First-principles data

Formula	Space group	Method	Remark	Result
Sn₂Rh₂Na	P4/mbm, tetragonal	r2SCAN	-	theoretical band gap 0.00 eV
Li₂B₃C₂N	Cmcm, orthorhombic	r2SCAN	-	bulk modulus B0 147 GPa
Fe₄As₂O₉	P321, trigonal	r²SCAN+U	-	theoretical band gap 2.06 eV
FePtGa	P63/mmc	r2SCAN	-	shear modulus of elasticity 42 GPa; Young's modulus 116 GPa
MnScSi	P6̄2m, hexagonal	r2SCAN	-	E_f -0.67 eV atom⁻¹
BaHgSe2	Pca21	r²SCANh	-	net spin moment 0.00 Bohr magnetons per atom
(101̄2) InSrGe₄N₇ surface	P6₃mc, hexagonal	r2SCAN	may be polar	E_surf 1.80 J/m²
MnBa₂O₃	Pnma, orthorhombic	r2SCAN	-	bulk modulus B0 75 GPa